{"formula": "BiInS", "sg": "C2/m", "case": "holes", "xc": "HSE06 + spin-orbit coupling", "thermoelectric power (TEP) at 300 K with doping of 1e+18 per cubic centimetre [μV K⁻¹]": 460, "thermoelectric power (TEP) at 300 K with doping of 1e+19 per cubic centimetre [μV K⁻¹]": 270, "thermoelectric power (TEP) at 300 K with doping of 1e+20 per cubic centimetre [μV K⁻¹]": 112, "thermoelectric power (TEP) at 300 K with doping of 1e+21 per cubic centimetre [μV K⁻¹]": 17}
{"formula": "calcium peroxide", "sg": "Immm, No. 71", "case": "free carriers (electrons)", "xc": "HSE06 + spin-orbit coupling", "thermoelectric power (TEP) at 300 K with doping of 1e+18 per cubic centimetre [μV K⁻¹]": -556, "thermoelectric power (TEP) at 300 K with doping of 1e+19 per cubic centimetre [μV K⁻¹]": -359, "thermoelectric power (TEP) at 300 K with doping of 1e+20 per cubic centimetre [μV K⁻¹]": -174, "thermoelectric power (TEP) at 300 K with doping of 1e+21 per cubic centimetre [μV K⁻¹]": -59}
{"formula": "Cs2Te2", "sg": "Pbam, No. 55", "case": "p-type conduction", "xc": "HSE06 + spin-orbit coupling", "thermoelectric power (TEP) at 300 K with doping of 1e+18 per cubic centimetre [μV K⁻¹]": 504, "thermoelectric power (TEP) at 300 K with doping of 1e+19 per cubic centimetre [μV K⁻¹]": 310, "thermoelectric power (TEP) at 300 K with doping of 1e+20 per cubic centimetre [μV K⁻¹]": 141, "thermoelectric power (TEP) at 300 K with doping of 1e+21 per cubic centimetre [μV K⁻¹]": 76}
{"formula": "sodium metastannate", "sg": "C2/c, No. 15", "case": "p-type conduction", "xc": "r2SCAN + spin-orbit coupling", "remark": "The holes are so heavy that they may hop rather than move in bands, which the calculation assumes", "thermoelectric power (TEP) at 300 K with doping of 1e+18 per cubic centimetre [μV K⁻¹]": 872, "thermoelectric power (TEP) at 300 K with doping of 1e+19 per cubic centimetre [μV K⁻¹]": 674, "thermoelectric power (TEP) at 300 K with doping of 1e+20 per cubic centimetre [μV K⁻¹]": 476, "thermoelectric power (TEP) at 300 K with doping of 1e+21 per cubic centimetre [μV K⁻¹]": 280}
{"formula": "AsSe2Te", "sg": "P1, No. 1", "case": "free carriers (electrons)", "xc": "HSE06 + spin-orbit coupling", "thermoelectric power (TEP) at 300 K with doping of 1e+18 per cubic centimetre [μV K⁻¹]": -524, "thermoelectric power (TEP) at 300 K with doping of 1e+19 per cubic centimetre [μV K⁻¹]": -328, "thermoelectric power (TEP) at 300 K with doping of 1e+20 per cubic centimetre [μV K⁻¹]": -150, "thermoelectric power (TEP) at 300 K with doping of 1e+21 per cubic centimetre [μV K⁻¹]": -49}
{"formula": "double perovskite barium indium niobate", "case": "p-type conduction", "xc": "HSE06 + spin-orbit coupling", "thermoelectric power (TEP) at 300 K with doping of 1e+18 per cubic centimetre [μV K⁻¹]": 743, "thermoelectric power (TEP) at 300 K with doping of 1e+19 per cubic centimetre [μV K⁻¹]": 545, "thermoelectric power (TEP) at 300 K with doping of 1e+20 per cubic centimetre [μV K⁻¹]": 348, "thermoelectric power (TEP) at 300 K with doping of 1e+21 per cubic centimetre [μV K⁻¹]": 164}
{"formula": "geikielite (MgTiO3)", "sg": "R-3", "case": "holes", "xc": "r2SCAN + spin-orbit coupling", "thermoelectric power (TEP) at 300 K with doping of 1e+18 per cubic centimetre [μV K⁻¹]": 818, "thermoelectric power (TEP) at 300 K with doping of 1e+19 per cubic centimetre [μV K⁻¹]": 620, "thermoelectric power (TEP) at 300 K with doping of 1e+20 per cubic centimetre [μV K⁻¹]": 422, "thermoelectric power (TEP) at 300 K with doping of 1e+21 per cubic centimetre [μV K⁻¹]": 228}
{"formula": "cubic double perovskite GaO6SbSr2", "case": "p-type conduction", "xc": "r2SCAN + spin-orbit coupling", "thermoelectric power (TEP) at 300 K with doping of 1e+18 per cubic centimetre [μV K⁻¹]": 711, "thermoelectric power (TEP) at 300 K with doping of 1e+19 per cubic centimetre [μV K⁻¹]": 513, "thermoelectric power (TEP) at 300 K with doping of 1e+20 per cubic centimetre [μV K⁻¹]": 318, "thermoelectric power (TEP) at 300 K with doping of 1e+21 per cubic centimetre [μV K⁻¹]": 142}
{"formula": "Cu2Ga2Se3S", "sg": "C2", "case": "holes", "xc": "r2SCAN + spin-orbit coupling", "remark": "The undoped crystal's own electrons and holes change the coefficient by 10 μV/K or more up to 10¹⁸ per cm³ at 900 K, and the second set's often at heavier doping and lower temperature too. Those values hang on the gap, and on giving electrons and holes the same relaxation time. r2SCAN usually makes a gap too narrow. HSE06 gives these bands a gap of 1.51 eV", "thermoelectric power (TEP) at 300 K with doping of 1e+18 per cubic centimetre [μV K⁻¹]": 468, "thermoelectric power (TEP) at 300 K with doping of 1e+19 per cubic centimetre [μV K⁻¹]": 280, "thermoelectric power (TEP) at 300 K with doping of 1e+20 per cubic centimetre [μV K⁻¹]": 143, "thermoelectric power (TEP) at 300 K with doping of 1e+21 per cubic centimetre [μV K⁻¹]": 69}
{"formula": "CdGaSbSe", "sg": "R3m", "case": "holes", "xc": "HSE06 + spin-orbit coupling", "thermoelectric power (TEP) at 300 K with doping of 1e+18 per cubic centimetre [μV K⁻¹]": 312, "thermoelectric power (TEP) at 300 K with doping of 1e+19 per cubic centimetre [μV K⁻¹]": 142, "thermoelectric power (TEP) at 300 K with doping of 1e+20 per cubic centimetre [μV K⁻¹]": 58}
{"formula": "DyIrSi3", "sg": "I4mm, No. 107", "case": "free carriers (electrons)", "xc": "r2SCAN + spin-orbit coupling", "remark": "The undoped crystal's own electrons and holes change the coefficient by 10 μV/K or more up to 10²¹ per cm³ at 300 K, up to 10²¹ at 600 K and up to 10²¹ at 900 K, and the second set's often at heavier doping and lower temperature too. Those values, of which some even have their sign reversed, hang on the overlap, and on giving electrons and holes the same relaxation time. In the DFT code and without spin-orbit coupling, HSE06 gives these bands no gap", "thermoelectric power (TEP) at 300 K with doping of 1e+18 per cubic centimetre [μV K⁻¹]": 2, "thermoelectric power (TEP) at 300 K with doping of 1e+19 per cubic centimetre [μV K⁻¹]": 2, "thermoelectric power (TEP) at 300 K with doping of 1e+20 per cubic centimetre [μV K⁻¹]": 2, "thermoelectric power (TEP) at 300 K with doping of 1e+21 per cubic centimetre [μV K⁻¹]": 0}
{"formula": "La3O14YZr4", "sg": "R-3m, No. 166", "case": "free carriers (electrons)", "xc": "HSE06 + spin-orbit coupling", "thermoelectric power (TEP) at 300 K with doping of 1e+18 per cubic centimetre [μV K⁻¹]": -464, "thermoelectric power (TEP) at 300 K with doping of 1e+19 per cubic centimetre [μV K⁻¹]": -270, "thermoelectric power (TEP) at 300 K with doping of 1e+20 per cubic centimetre [μV K⁻¹]": -105, "thermoelectric power (TEP) at 300 K with doping of 1e+21 per cubic centimetre [μV K⁻¹]": -23}
{"formula": "Ba3Ge2N2", "sg": "P21/m, No. 11", "case": "free carriers (electrons)", "xc": "HSE06 + spin-orbit coupling", "thermoelectric power (TEP) at 300 K with doping of 1e+18 per cubic centimetre [μV K⁻¹]": -4, "thermoelectric power (TEP) at 300 K with doping of 1e+19 per cubic centimetre [μV K⁻¹]": -4, "thermoelectric power (TEP) at 300 K with doping of 1e+20 per cubic centimetre [μV K⁻¹]": -4, "thermoelectric power (TEP) at 300 K with doping of 1e+21 per cubic centimetre [μV K⁻¹]": -3}
{"formula": "B2Ba4N4O", "sg": "Cmce, No. 64", "case": "p-type conduction", "xc": "r2SCAN + spin-orbit coupling", "thermoelectric power (TEP) at 300 K with doping of 1e+18 per cubic centimetre [μV K⁻¹]": 661, "thermoelectric power (TEP) at 300 K with doping of 1e+19 per cubic centimetre [μV K⁻¹]": 462, "thermoelectric power (TEP) at 300 K with doping of 1e+20 per cubic centimetre [μV K⁻¹]": 264, "thermoelectric power (TEP) at 300 K with doping of 1e+21 per cubic centimetre [μV K⁻¹]": 75}
{"formula": "AuPSr2", "sg": "P21/m, No. 11", "case": "p-type conduction", "xc": "r2SCAN + spin-orbit coupling", "remark": "The undoped crystal's own electrons and holes change the coefficient by 10 μV/K or more up to 10¹⁹ per cm³ at 900 K, and the second set's often at heavier doping and lower temperature too. Those values hang on the gap, and on giving electrons and holes the same relaxation time. r2SCAN usually makes a gap too narrow. HSE06 gives these bands a gap of 1.18 eV", "thermoelectric power (TEP) at 300 K with doping of 1e+18 per cubic centimetre [μV K⁻¹]": 560, "thermoelectric power (TEP) at 300 K with doping of 1e+19 per cubic centimetre [μV K⁻¹]": 365, "thermoelectric power (TEP) at 300 K with doping of 1e+20 per cubic centimetre [μV K⁻¹]": 193, "thermoelectric power (TEP) at 300 K with doping of 1e+21 per cubic centimetre [μV K⁻¹]": 96}
{"formula": "BaF6Te", "sg": "Fdd2, No. 43", "case": "free carriers (electrons)", "xc": "r2SCAN + spin-orbit coupling", "remark": "The electrons are so heavy that they may hop rather than move in bands, which the calculation assumes", "thermoelectric power (TEP) at 300 K with doping of 1e+18 per cubic centimetre [μV K⁻¹]": -658, "thermoelectric power (TEP) at 300 K with doping of 1e+19 per cubic centimetre [μV K⁻¹]": -459, "thermoelectric power (TEP) at 300 K with doping of 1e+20 per cubic centimetre [μV K⁻¹]": -264, "thermoelectric power (TEP) at 300 K with doping of 1e+21 per cubic centimetre [μV K⁻¹]": -86}
{"formula": "AgCuHgS4Si", "sg": "I-4, No. 82", "case": "free carriers (electrons)", "xc": "r2SCAN + spin-orbit coupling", "remark": "The undoped crystal's own electrons and holes change the coefficient by 10 μV/K or more up to 10¹⁸ per cm³ at 900 K, and the second set's often at heavier doping and lower temperature too. Those values hang on the gap, and on giving electrons and holes the same relaxation time. r2SCAN usually makes a gap too narrow. HSE06 gives these bands a gap of 1.45 eV", "thermoelectric power (TEP) at 300 K with doping of 1e+18 per cubic centimetre [μV K⁻¹]": -278, "thermoelectric power (TEP) at 300 K with doping of 1e+19 per cubic centimetre [μV K⁻¹]": -113, "thermoelectric power (TEP) at 300 K with doping of 1e+20 per cubic centimetre [μV K⁻¹]": -39}
{"formula": "Mg2SnGeN4", "sg": "Pmn21", "case": "electrons", "xc": "HSE06 + spin-orbit coupling", "thermoelectric power (TEP) at 300 K with doping of 1e+18 per cubic centimetre [μV K⁻¹]": -298, "thermoelectric power (TEP) at 300 K with doping of 1e+19 per cubic centimetre [μV K⁻¹]": -124, "thermoelectric power (TEP) at 300 K with doping of 1e+20 per cubic centimetre [μV K⁻¹]": -33}
{"formula": "wurtzite-stannite CdCu2Se4Si", "case": "p-type conduction", "xc": "HSE06 + spin-orbit coupling", "thermoelectric power (TEP) at 300 K with doping of 1e+18 per cubic centimetre [μV K⁻¹]": 458, "thermoelectric power (TEP) at 300 K with doping of 1e+19 per cubic centimetre [μV K⁻¹]": 268, "thermoelectric power (TEP) at 300 K with doping of 1e+20 per cubic centimetre [μV K⁻¹]": 123, "thermoelectric power (TEP) at 300 K with doping of 1e+21 per cubic centimetre [μV K⁻¹]": 56}
{"formula": "Al2Cu2SeTe3", "sg": "C2, No. 5", "case": "free carriers (electrons)", "xc": "r2SCAN + spin-orbit coupling", "thermoelectric power (TEP) at 300 K with doping of 1e+18 per cubic centimetre [μV K⁻¹]": -280, "thermoelectric power (TEP) at 300 K with doping of 1e+19 per cubic centimetre [μV K⁻¹]": -115, "thermoelectric power (TEP) at 300 K with doping of 1e+20 per cubic centimetre [μV K⁻¹]": -68}
{"formula": "tantalum(V) oxide", "sg": "Cm, No. 8", "case": "p-type conduction", "xc": "HSE06 + spin-orbit coupling", "thermoelectric power (TEP) at 300 K with doping of 1e+18 per cubic centimetre [μV K⁻¹]": 703, "thermoelectric power (TEP) at 300 K with doping of 1e+19 per cubic centimetre [μV K⁻¹]": 505, "thermoelectric power (TEP) at 300 K with doping of 1e+20 per cubic centimetre [μV K⁻¹]": 310, "thermoelectric power (TEP) at 300 K with doping of 1e+21 per cubic centimetre [μV K⁻¹]": 136}
{"formula": "Ca5P8", "sg": "C2/m, No. 12", "case": "free carriers (electrons)", "xc": "r2SCAN + spin-orbit coupling", "thermoelectric power (TEP) at 300 K with doping of 1e+18 per cubic centimetre [μV K⁻¹]": -535, "thermoelectric power (TEP) at 300 K with doping of 1e+19 per cubic centimetre [μV K⁻¹]": -340, "thermoelectric power (TEP) at 300 K with doping of 1e+20 per cubic centimetre [μV K⁻¹]": -164, "thermoelectric power (TEP) at 300 K with doping of 1e+21 per cubic centimetre [μV K⁻¹]": -38}
{"formula": "spinel zinc indate", "case": "free carriers (electrons)", "xc": "r2SCAN + spin-orbit coupling", "thermoelectric power (TEP) at 300 K with doping of 1e+18 per cubic centimetre [μV K⁻¹]": -298, "thermoelectric power (TEP) at 300 K with doping of 1e+19 per cubic centimetre [μV K⁻¹]": -124, "thermoelectric power (TEP) at 300 K with doping of 1e+20 per cubic centimetre [μV K⁻¹]": -33}
{"formula": "Ba3Al2S6", "sg": "C2/c", "case": "electrons", "xc": "r2SCAN + spin-orbit coupling", "thermoelectric power (TEP) at 300 K with doping of 1e+18 per cubic centimetre [μV K⁻¹]": -603, "thermoelectric power (TEP) at 300 K with doping of 1e+19 per cubic centimetre [μV K⁻¹]": -405, "thermoelectric power (TEP) at 300 K with doping of 1e+20 per cubic centimetre [μV K⁻¹]": -213, "thermoelectric power (TEP) at 300 K with doping of 1e+21 per cubic centimetre [μV K⁻¹]": -65}